bare C54-TiSi2(001), surface Ti atom (bonded to 8 Si, and to Cl and Si of the adsorbate; level with the adsorbate-free surface's top heavy atom; one of 2 alike) beside intact adsorbed SiCl2, coverage 0.64 per nm²; PBEsol ΔSCF on r2SCAN+rVV10 geometries (remark: its lab check passed, but had no case like this; the thin slab distorts; the surface is metastable, as it has a lower form; its calibration, in a metal, may not carry over; at best metastable, as a reacted form is lower); core-level Ti 2p3/2 binding energy (from the Fermi level, calibrated to one measured line): 453.82 eV
fluorinated (110)-oriented rutile TiO₂ with surface F densities of 5.2 nm⁻² (terminal) and 5.2 nm⁻² (bridging), surface Ti atom (bonded to 4 O and 2 F, and to O of the adsorbate; 1.5 Å below the adsorbate-free surface's top heavy atom) beside intact adsorbed MeOH, coverage 0.87 per nm²; HSE06 ΔSCF on r2SCAN+rVV10 geometries (remark: its lab check passed, but had no case like this; one of several forms of this termination; the surface is metastable, as it has a lower form; its calibration, in a metal, may not carry over; less sure, as electrons probably drifted into a level that the hole pulls down; functionals disagree widely; less sure for a transition metal in a compound); core-level Ti 2p3/2 binding energy (from the vacuum level of the adsorbate-free surface, calibrated to one measured line): 466.31 eV
clean TiN(100), surface Ti atom (bonded to H and 5 N; 0.1 Å below the adsorbate-free surface's top heavy atom; one of 3 alike) beside the adsorbed product of the step SiH3* → SiH2* + H* (earlier: SiH3(NiPr2) dissociates at its bond to NiPr2), coverage 0.86 per nm²; RPBE ΔSCF on r2SCAN+rVV10 geometries (remark: its lab check passed, but had no case like this; its calibration, in a metal, may not carry over; the product may have lower forms); core-level Ti 2p3/2 binding energy (from the Fermi level, calibrated to one measured line): 454.80 eV